DFT results

Calculations on zinc and titanium co-doped AlN, hexagonal BN-like polymorph with planarity enforced, 8.33% and 8.33% of cation sites respectively (clamped to the wurtzite phase's (0001) plane at -2% biaxial strain, one quasi-random Al40Zn4Ti4N48 cell) with r²SCAN+rVV10 yield a volume per cation site of 18.77 Å³, a c/a ratio of 1.491 and a mean in-plane stress (positive if tensile) of -45.5 GPa.
Calculations on layered hexagonal Al0.75Sc0.25N held planar, containing substitutional oxygen on 6.25% of anion sites compensated by vacancies on 2.08% of cation sites (clamped to the wurtzite phase's (0001) plane at +3% biaxial strain, one quasi-random Al35Sc12N45O3 cell) with r²SCAN+rVV10 yield a volume per cation site of 20.63 Å³, a c/a ratio of 1.304 and a mean in-plane stress (positive if tensile) of -10.1 GPa.
Calculations on Ti-doped antipolar orthorhombic Pbca Hf0.5Zr0.5O2 with 12.5% of the cation sites occupied by Ti (clamped to the polar phase's (001) plane at 0% biaxial strain, in its own lowest orientation, one quasi-random Hf14Zr14Ti4O64 cell) with r²SCAN+rVV10 yield a volume per cation site of 32.51 Å³ and a mean in-plane stress (positive if tensile) of -0.3 GPa.
Calculations on tetragonal (P42/nmc) ZrO2 with Ca on 6.25% of the cation sites and Ta on 12.5% of the cation sites (stress-free, one quasi-random Zr26Ta4Ca2O64 cell) with r²SCAN+rVV10 yield a volume per cation site of 33.65 Å³.
With r²SCAN+rVV10, we obtain for zinc blende ZnO with La on 4.17% of the cation sites and compensating vacancies on 2.08% of the cation sites (stress-free, one quasi-random Zn45La2O48 cell) a volume per cation site of 23.68 Å³.
With r²SCAN+rVV10, we obtain for the antipolar Pbca phase of ZrO2 with Ca substituted on 6.25% of the cation sites and 3.12% of the O sites vacant for charge compensation (clamped to the polar phase's (111) plane at +2% biaxial strain, in its own lowest orientation, one quasi-random Zr30Ca2O62 cell) a volume per cation site of 34.78 Å³ and a mean in-plane stress (positive if tensile) of 5.8 GPa.
With r²SCAN+rVV10, we obtain for layered hexagonal (held flat) AlN with Ga on 8.33% of the cation sites and Lu on 8.33% of the cation sites (stress-free, one quasi-random Al40Ga4Lu4N48 cell) a volume per cation site of 20.56 Å³ and a c/a ratio of 1.268.
With r²SCAN+rVV10, we obtain for Zn/Si co-substituted wurtzite AlN with cation-site fractions of 16.7% Zn and 16.7% Si ((0001) film at 0% biaxial strain, one quasi-random Al32Zn8Si8N48 cell, uniform polarization reversal through the layered hexagonal structure) a volume per cation site (at the transition state) of 19.11 Å³, a c/a ratio (at the transition state) of 1.484 and a calculated band gap (at the transition state) of 3.05 eV.
With r²SCAN+rVV10, we obtain for calcium and titanium co-doped AlN, hexagonal BN-like polymorph with planarity enforced, 8.33% and 8.33% of cation sites respectively (clamped to the wurtzite phase's (0001) plane at -2% biaxial strain, one quasi-random Al40Ca4Ti4N48 cell) a volume per cation site of 19.32 Å³, a c/a ratio of 1.474 and a mean in-plane stress (positive if tensile) of -44.3 GPa.
Calculations on wurtzite GaN doped with 33.3% Lu on the cation sites ((0001) film at +3% biaxial strain, one quasi-random Ga32Lu16N48 cell, lowest unconstrained path found for polarization reversal in 48 formula units) with r²SCAN+rVV10 yield a volume per cation site (at the transition state) of 26.52 Å³, a c/a ratio (at the transition state) of 1.480 and a calculated band gap (at the transition state) of 1.75 eV.
With r²SCAN+rVV10, we obtain for polar Pca2₁ ZrO2 containing La on 6.25% of cation sites together with compensating O-site vacancies on 1.56% of O sites ((111) film at -3% biaxial strain, one quasi-random Zr30La2O63 cell, uniform polarization reversal with oxygen crossing the cation planes, through Pbcm) a volume per cation site (at the transition state) of 32.98 Å³ and a calculated band gap (at the transition state) of 3.62 eV.
With r²SCAN+rVV10, we obtain for Sn-alloyed polar Pca2₁ ZrO2 with Sn on 6.25% of cation sites ((001) film at 0% biaxial strain, one quasi-random Zr30Sn2O64 cell, uniform polarization reversal with oxygen crossing the cation planes, through Pbcm) a volume per cation site (at the transition state) of 33.06 Å³ and a calculated band gap (at the transition state) of 4.34 eV.
With r²SCAN+rVV10, we obtain for polar orthorhombic (Pca21) Hf0.5Zr0.5O2 ((101) film at +1% biaxial strain, one quasi-random Hf16Zr16O64 cell, uniform polarization reversal with oxygen crossing the cation planes, through Pbcm) a volume per cation site (at the transition state) of 33.39 Å³ and a calculated band gap (at the transition state) of 4.64 eV.
Calculations on Ce-alloyed polar Pca2₁ HfO2 with Ce on 12.5% of cation sites ((001) film at +2% biaxial strain, one quasi-random Hf28Ce4O64 cell, uniform polarization reversal with oxygen crossing the cation planes, through Pbcm) with r²SCAN+rVV10 yield a volume per cation site (at the transition state) of 33.88 Å³ and a calculated band gap (at the transition state) of 1.92 eV.